Computed values

With HSE06+SOC, we obtain for conduction-band electrons in Au3 P7 Sn1 in P2_1/m, no. 11 a peak thermoelectric power factor per relaxation time at 300 K for a thermopower magnitude of 100 μV/K or more of 5.6 ×10¹⁰ W/(m K² s) and a peak thermoelectric power factor per relaxation time at 900 K for a thermopower magnitude of 100 μV/K or more of 32 ×10¹⁰ W/(m K² s). Calculations on Al on Ge's site in BaGe4O9 in P321 (site 1a at 0 0 0, in the growth that favours it most) with r²SCAN with HSE06 band edges yield a ΔHf (EF = E_VBM + Eg/2) of 0.68 eV.